Simulation summary

WC predicts that a two-dimensional structure of MnCl₂ (fixed MgCl₂ cell) has a conduction band minimum below the vacuum level of 4.4 eV. GGA-PBE gives a two-dimensional structure of IrCoCl₆ (isotropic in-plane strain of +0.75%) a conduction band minimum below the vacuum level of 5.4 eV.